DFT results

When the (10-10) Sr2Ni4GeSi surface [P-3m1] (7.0 Å film) is calculated with GAM, the work function is 3.22 eV.